{"formula": "Zn₄Sn₂SiGeO₁₂", "sg": "R3, No. 146", "xc": "MACE-MPA-0+D3(BJ) (machine-learned potential)", "bulk elastic modulus [GPa]": 202}
{"formula": "InGaAsBi", "sg": "R3m, No. 160", "xc": "GGA-PBEsol", "bulk elastic modulus [GPa]": 48}
{"formula": "Hf3TiSi8", "sg": "C222", "xc": "PET-OMat-S (machine-learned potential)", "bulk elastic modulus [GPa]": 132}
{"formula": "ordered Si₀.₅Ge₂.₅C", "sg": "P4̄2m, No. 111", "xc": "GFN1-xTB (tight binding)", "bulk elastic modulus [GPa]": 97}
{"formula": "GeAs", "sg": "P4/mmm, No. 123", "xc": "GGA-PBE", "bulk elastic modulus [GPa]": 74}
{"formula": "SnSi₂GeO₈", "sg": "P1̄, No. 2", "xc": "MACE-MPA-0 (machine-learned potential)", "bulk elastic modulus [GPa]": 233}
{"formula": "Mg₂InSn", "sg": "Cmmm, No. 65", "xc": "PET-OMat-S (machine-learned potential)", "bulk elastic modulus [GPa]": 43}
{"formula": "HgZn7Se7S", "sg": "Pm", "xc": "SevenNet-l3i5 (machine-learned potential)", "bulk elastic modulus [GPa]": 56}
{"formula": "HgZnSeS", "sg": "R3m", "xc": "r2SCAN+D3(BJ)", "bulk elastic modulus [GPa]": 62}
{"formula": "Ti2Pt2AlAs", "sg": "Pmn21", "xc": "PET-OMAD-S (machine-learned potential)", "bulk elastic modulus [GPa]": 166}
{"formula": "Cd₃Pr", "sg": "Fm3̄m, No. 225", "xc": "MACE-MPA-0 (machine-learned potential)", "remark": "not the ground state", "bulk elastic modulus [GPa]": 50}
{"formula": "BiGaO3", "sg": "R32", "xc": "MACE-MPA-0+D3(BJ) (machine-learned potential)", "bulk elastic modulus [GPa]": 148}
{"formula": "ZnCdS2", "sg": "P-4m2", "xc": "PET-OMat-S (machine-learned potential)", "bulk elastic modulus [GPa]": 60}
{"formula": "Th₂SiGeO₈", "sg": "I4̄m2, No. 119", "xc": "GGA-PBEsol", "bulk elastic modulus [GPa]": 170}
{"formula": "ordered Si₀.₈₇₅Ge₀.₁₂₅", "sg": "P4̄3m, No. 215", "xc": "Tersoff (force field)", "bulk elastic modulus [GPa]": 95}
{"formula": "CaSn₃Se₃S", "sg": "Pm3̄m, No. 221", "xc": "MACE-MPA-0+D3(BJ) (machine-learned potential)", "bulk elastic modulus [GPa]": 54}
{"formula": "Al₄SbAs₂P", "sg": "P4̄2m, No. 111", "xc": "GGA-PBEsol", "bulk elastic modulus [GPa]": 70}
{"formula": "CsKPdF₆", "sg": "F4̄3m, No. 216", "xc": "PET-MAD-S 1.6 (machine-learned potential)", "bulk elastic modulus [GPa]": 20}
{"formula": "Li2GeWO6", "sg": "R-3", "xc": "GGA-PBE", "bulk elastic modulus [GPa]": 160}
{"formula": "Na9Sb2P", "sg": "Immm", "xc": "PET-MAD-S 1.6 (machine-learned potential)", "bulk elastic modulus [GPa]": 22}
{"formula": "La2MgIn9", "sg": "P-3m1", "xc": "GGA-PBE", "bulk elastic modulus [GPa]": 45}
{"formula": "W2MoSi3Ge3", "sg": "C2", "xc": "PET-MAD-S 1.6 (machine-learned potential)", "bulk elastic modulus [GPa]": 180}
{"formula": "Na8Tl2ClF7Br2", "sg": "Pm", "xc": "PET-MAD-S 1.6 (machine-learned potential)", "bulk elastic modulus [GPa]": 26}
{"formula": "HfGeZrTiO₈", "sg": "P2, No. 3", "xc": "PBEsol+U", "bulk elastic modulus [GPa]": 185}